r2SCAN+U run on BiCr₈Mo₇F₄₈ (R3̄, No. 148) finished: bulk modulus B = 31 GPa
the study of a defect (r2SCAN, against HSE06's band edges) run on beta′-Mg₉Si₅, interstitial N (Nᵢ) finished: energy of formation of the defect with the Fermi energy at the gap centre, in the growth limit that favours it = 1.82 eV, midgap interstitial formation energy E_form relative to the elemental phase = -0.76 eV
r2SCAN+rVV10 run on Ca₂Pd₃Cu(011̄5) surface (R3̄m, No. 166) finished: E_vac − EF = 3.46 eV
DFT-r2SCAN run on zincospiroffite (Zn₂Te₃O₈) finished: modulus of elasticity in shear = 21 GPa, modulus of elasticity = 54 GPa
DFT-r2SCAN run on Os₂Si (Pnma, No. 62) finished: theoretical bandgap = 0.00 eV
DFT-r2SCAN run on Mn₆AlGe (P4/mmm, No. 123) finished: ΔEf = -0.17 eV per atom
DFT-r2SCAN run on Mn₂Al₂Sb(111̄) surface (C2/m, No. 12) finished: E_vac − EF = 4.26 eV
spin-polarised G₀W₀@r2SCAN (with r2SCAN+U's spin-orbit coupling added) run on Cr2TeO6 (P42/mnm), start: r²SCAN finished: G0W0 quasiparticle band gap including spin-orbit coupling (r2SCAN starting point) = 2.99 eV, exchange splitting of the conduction band edge from G0W0 on top of r2SCAN including spin-orbit coupling = 0.00 eV, spin-orbit-corrected offset of the lowest empty d level above EC in single-shot GW starting from r2SCAN = 0.16 eV